First-principles data

GaIn3P4 (I-42m), neutral copper interstitial defect, relative to the pure elements, supercell of 32 atoms / r2SCAN / formation energy E_f: 1.99 eV
O3RuTi (R-3), neutral carbon interstitial defect, relative to the pure elements, supercell of 40 atoms / PBEsol / formation energy E_f: 3.83 eV
Ba2O6ScZr (Fm-3m), neutral interstitial zirconium, relative to the pure elements, supercell of 30 atoms / r2SCAN / formation energy E_f: -4.47 eV
AuCo2V2 (P4/mbm), neutral cobalt-on-gold antisite defect, relative to the pure elements, supercell of 30 atoms / r²SCAN+rVV10 (remark: doubtful: it includes the strain energy of another functional's geometry) / formation energy E_f: 0.14 eV
Co3Ni5Pd2 (Cm), neutral cobalt-on-palladium antisite defect (next to 5 Co, 3 Ni and 5 Pd), relative to the pure elements, supercell of 30 atoms / HSE06 (remark: doubtful: it includes the strain energy of another functional's geometry) / formation energy E_f: -0.77 eV
PtTe2 (Pa-3), neutral Pt vacancy, 24-atom cell, Pt-rich / revTPSS (remark: doubtful: it includes the strain energy of another functional's geometry) / formation energy E_f: 0.39 eV
CaMg6In4 (P-6m2), neutral In vacancy (6-fold site), 33-atom cell, from the pure elements / HSE06 (remark: doubtful: it includes the strain energy of another functional's geometry) / formation energy E_f: 0.83 eV
HfMg3Sc4 (P4/mmm), neutral scandium vacancy defect (next to 8 Mg and 4 Sc), relative to the pure elements, supercell of 32 atoms / r²SCAN+D3(BJ)-ATM / formation energy E_f: 1.71 eV
AuSiY (P6_3mc), neutral silicon vacancy defect, relative to the pure elements, supercell of 24 atoms / PBEsol / formation energy E_f: 2.00 eV
GaMnPd2 (P4/mmm), neutral gallium vacancy defect, relative to the pure elements, supercell of 32 atoms / PBEsol / formation energy E_f: 2.01 eV
AsB6P2Sb3 (P3m1), neutral boron-on-antimony antisite defect (site 2 of 3), relative to the pure elements, supercell of 48 atoms / HSE06 (remark: doubtful: it includes the strain energy of another functional's geometry) / formation energy E_f: 2.20 eV
At2Cd, neutral astatine-on-cadmium antisite defect in a sheet, At-rich environment, 36 atoms per supercell / r2SCAN / formation energy E_f: 0.46 eV
PtAg15 (P-6m2), neutral Ag interstitial, 32-atom cell, Ag-rich / PBEsol / formation energy E_f: 3.94 eV
As3Ga4InP2 (I-4m2), neutral phosphorus-on-gallium antisite defect (next to 4 As), relative to the pure elements, supercell of 50 atoms / HSE06 (remark: doubtful: it includes the strain energy of another functional's geometry) / formation energy E_f: 3.10 eV
Li2ScSe4Y (P2/m), neutral lithium vacancy defect (site 1 of 2), relative to the pure elements, supercell of 32 atoms / SCAN+rVV10 (remark: doubtful: it includes the strain energy of another functional's geometry) / formation energy E_f: 3.20 eV
V4W5 (I4/mmm), neutral tungsten-on-vanadium antisite defect, W-rich environment, 27 atoms per supercell / r2SCAN / formation energy E_f: -0.27 eV
Nb2Pt9Al (P4/mmm), neutral Pt vacancy (site 3 of 4), 24-atom cell, from the pure elements / PBEsol / formation energy E_f: 2.19 eV
YPt9Ga2 (P4/mmm), neutral Pt vacancy (site 4 of 4), 24-atom cell, from the pure elements / PBEsol / formation energy E_f: 1.35 eV
Cd2STe (P3m1), neutral tellurium-on-cadmium antisite defect (site 4 of 6), relative to the pure elements, supercell of 36 atoms / PET-MAD-S 1.6 (machine-learned potential) / formation energy E_f: 2.49 eV
MgSe2 (R-3m), neutral magnesium vacancy defect, Se-rich environment, 24 atoms per supercell / HSE06 (remark: doubtful: it includes the strain energy of another functional's geometry) / formation energy E_f: 1.88 eV
AlCa4Cu3 (Pmm2), neutral aluminum vacancy defect, relative to the pure elements, supercell of 32 atoms / PBEsol / formation energy E_f: 0.72 eV
Cd4HgS2Se3 (Cm), neutral Se interstitial, 30-atom cell, from the pure elements / AM05 (remark: doubtful: it includes the strain energy of another functional's geometry) / formation energy E_f: 1.56 eV
Cs4ZnAs2 (R-3m), neutral Zn vacancy, 28-atom cell, from the pure elements / PET-OMat-S (machine-learned potential) / formation energy E_f: 1.59 eV
Zr10NiSnSb4 (C2), neutral Zr vacancy (15-fold site), 32-atom cell, from the pure elements / r2SCAN / formation energy E_f: 2.25 eV
S7SeSn2W2 (Cm), neutral sulfur vacancy defect (site 2 of 5), relative to the pure elements, supercell of 36 atoms / r2SCAN / formation energy E_f: 1.16 eV
Pd5Sn (Cmmm), neutral palladium vacancy defect (site 3 of 3), Pd-rich environment, 36 atoms per supercell / MS-PBEl (remark: doubtful: it includes the strain energy of another functional's geometry) / formation energy E_f: 1.26 eV
CuGa5 (I4/mcm), neutral interstitial copper, Cu-rich environment, 24 atoms per supercell / r2SCAN / formation energy E_f: 0.58 eV
I6Mg2Mn, neutral iodine vacancy defect in a sheet, relative to the pure elements, supercell of 36 atoms / r2SCAN / formation energy E_f: 3.58 eV
MgNi6Ga8 (R-3), neutral Mg-on-Ga antisite (6-fold site), 30-atom cell, from the pure elements / PET-OMat-S (machine-learned potential) / formation energy E_f: 0.38 eV
AgCu3In (P-1), neutral indium vacancy defect, relative to the pure elements, supercell of 30 atoms / r²SCAN+SOC (remark: doubtful: it includes the strain energy of another functional's geometry) / formation energy E_f: 1.43 eV
Al3Cu2Ir2Ni (Cmm2), neutral nitrogen interstitial defect, relative to the pure elements, supercell of 32 atoms / SevenNet-l3i5 (machine-learned potential) / formation energy E_f: 1.20 eV
Mg5HfAu6 (P-1), neutral Hf-on-Mg antisite (site 1 of 3), 24-atom cell, from the pure elements / LDA+SOC (remark: doubtful: it includes the strain energy of another functional's geometry) / formation energy E_f: 0.33 eV